Relaxed structures from a DFT study of the reaction Ti(N(CH3)2)3(Cp)* → Ti(CH3NCH2)(N(CH3)2)2(Cp)* + H* on Si-terminated C54-TiSi2(111) precovered with 3.3 N(CH3)2 per nm²

They can include metastable forms and reference structures, such as a clean host or a free molecule. Learned potentials proposed many of the starting structures, and made any amorphous part.

A slab (C12H36N6Si64Ti32), relaxed in rev-vdW-DF2 with the first 40 atoms held:
150
Lattice="13.9682 0 0 -5.9337 13.0041 0 0 0 30" pbc="T T F"
Si 10.981 0.555 6
Si 1.509 2.181 6
Si 6.006 3.806 6
Si 10.502 5.432 6
Si 1.03 7.057 6
Si 5.526 8.683 6
Si -3.946 10.308 6
Si 0.551 11.934 6
Si 8.08 1.548 6.934
Si -1.392 3.174 6.934
Si 3.104 4.799 6.934
Si 7.601 6.425 6.934
Si -1.871 8.05 6.934
Si 2.625 9.676 6.934
Si 7.122 11.301 6.934
Si -2.35 12.927 6.934
Ti 13.449 0.798 7.256
Ti 3.977 2.423 7.256
Ti 8.473 4.049 7.256
Ti -0.999 5.674 7.256
Ti 3.498 7.3 7.256
Ti 7.994 8.925 7.256
Ti -1.478 10.551 7.256
Ti 3.019 12.176 7.256
Ti 6.051 0.165 8.19
Ti 10.548 1.791 8.19
Ti 1.076 3.416 8.19
Ti 5.572 5.042 8.19
Ti 10.068 6.667 8.19
Ti 0.597 8.293 8.19
Ti 5.093 9.918 8.19
Ti -4.379 11.544 8.19
Si 1.948 1.04 8.512
Si 6.445 2.666 8.512
Si 10.941 4.291 8.512
Si 1.469 5.917 8.512
Si 5.965 7.542 8.512
Si -3.506 9.168 8.512
Si 0.99 10.793 8.512
Si 5.486 12.419 8.512
Si 8.504 0.452 9.448
Si 13.006 2.068 9.438
Si 3.512 3.706 9.437
Si 8.002 5.329 9.436
Si -1.472 6.963 9.436
Si 3.029 8.593 9.444
Si 7.534 10.201 9.448
Si -1.936 11.833 9.444
Si 4.336 1.293 9.704
Si 8.827 2.924 9.699
Si -0.65 4.549 9.732
Si 3.848 6.181 9.741
Si 8.352 7.801 9.739
Si -1.12 9.435 9.733
Si 3.385 11.056 9.734
Si 7.883 12.663 9.711
Si 5.914 3.899 10.548
Si 10.904 0.629 10.556
Si 1.447 2.271 10.57
Si 10.461 5.535 10.587
Si 0.998 7.177 10.574
Si 5.489 8.801 10.576
Si -3.985 10.443 10.59
Si 0.513 12.065 10.582
Ti 6.815 1.543 11.073
Ti 11.313 3.12 11.075
Ti 1.809 4.755 11.088
Ti 6.32 6.383 11.136
Ti -3.146 8.032 11.12
Ti 1.357 9.673 11.141
Ti 5.859 11.281 11.119
Ti -3.599 12.925 11.117
Ti 13.419 0.856 11.875
Ti 3.85 2.482 11.875
Ti 8.335 4.102 11.879
Ti -1.132 5.675 12.023
Ti 3.39 7.353 12.026
Ti 7.934 8.967 12.023
Ti -1.527 10.63 12.006
Ti 2.957 12.283 11.952
Si -0.177 3.313 12.143
Si 4.206 4.985 12.132
Si -0.669 8.204 12.135
Si 4.82 0.162 12.193
Si 9.238 1.791 12.17
Si 8.828 6.576 12.15
Si 3.846 9.887 12.174
Si 8.361 11.512 12.206
Si 11.148 0.468 12.927
Si 6.068 3.65 12.925
Si 10.495 4.867 12.925
Si 1.05 6.56 12.912
Si 5.578 8.273 12.925
Si -3.835 9.885 12.947
Si 0.673 11.552 12.947
Si 1.635 1.978 13.175
H 6.813 1.168 14.107
N -2.198 5.292 14.136
N 2.304 7.002 14.139
N 6.854 8.788 14.112
N -2.578 10.584 14.084
N 1.898 12.302 14.078
H -3.559 12.472 14.148
H 6.213 10.812 14.242
H 12.298 3.246 14.392
H 2.82 4.957 14.438
H -2.906 7.259 14.404
H 1.602 8.978 14.363
H 7.369 6.76 14.515
H -1.483 8.83 14.562
H 3.018 10.572 14.582
C 7.433 0.543 14.761
C -2.946 11.826 14.785
N 1.578 1.88 14.928
C 6.638 10.027 14.882
H 8.332 1.118 15.041
H -0.412 1.206 15.008
C -1.689 4.182 14.966
C 2.79 5.902 14.997
C -2.455 6.452 14.995
C 7.34 7.732 15.025
C 2.035 8.177 14.975
H 3.575 2.507 15.13
C -1.869 9.729 15.05
C 2.643 11.486 15.052
H -2.031 12.377 15.062
H -0.661 4.407 15.3
H 7.601 10.388 15.281
H 3.81 6.13 15.354
H -1.506 6.806 15.434
H 8.361 7.98 15.365
H 2.975 8.533 15.43
H 3.514 12.065 15.406
H -1.007 10.291 15.452
H 6.858 0.31 15.678
C 0.435 1.407 15.682
H 5.951 9.841 15.73
H -3.514 11.592 15.706
C 2.724 2.2 15.758
H 10.824 6.187 15.82
H 1.327 7.927 15.791
H 11.635 4.039 15.854
H 2.124 5.773 15.872
H 6.68 7.653 15.91
H -2.527 9.444 15.896
H 2.013 11.227 15.927
H 0.668 0.465 16.221
H 3.041 1.33 16.367
H 0.115 2.15 16.44
H 2.493 3.025 16.462
